formula & symmetry & case & functional & remark & surface energy γ [J m⁻²] \\
\hline
hexagonal NiSe & P63/mmc & (10-10) surface, 15.8 Å film & r2SCAN meta-GGA & - & 0.5 \\
CdHgZnS3 & P3m1 & (11-20) surface, 4.0 Å film & DFT (PBE) & doubtful: it includes the strain energy of another functional's geometry & 0.2 \\
RuCo3Al4(110) slab & No. 123 & 10.1 Å film & DFT (PBEsol) & - & 2.4 \\
eta-TiNi3(0001) slab & No. 194 & 6.2 Å film & EAM (force field) & - & 1.7 \\
ordered Mg0.25Cd0.75S0.25Se0.75(11-20) slab & No. 160 & 10.6 Å film & RPBE & doubtful: it includes the strain energy of another functional's geometry & 0.3 \\
PtNiGeSi & Pmn21 & (100) surface, 5.3 Å film & SevenNet-l3i5 (machine-learned potential) & - & 1.2 \\
Rb2CO3 & P63/mcm & (10-11) surface, 6.1 Å film & DFT (PBE) & - & 0.2 \\
RhAl3 & P4/mmm & (110) surface, 10.1 Å film & r2SCAN meta-GGA & doubtful: it includes the strain energy of another functional's geometry & 1.7 \\
K2MoCl6(111) slab & No. 225 & 22.5 Å film & revPBE & doubtful: it includes the strain energy of another functional's geometry & 0.0 \\
IrPtGe2 & Pmn21 & (100) surface, 5.5 Å film & MACE-MPA-0 (machine-learned potential) & - & 1.3 \\
PbCdTe2 & R-3m & (11-20) surface, 11.2 Å film & DFT (PBEsol) & - & 0.4 \\
CdBiS2Br(010) slab & No. 12 & 6.0 Å film & PET-MAD-S 1.6 (machine-learned potential) & - & 0.6 \\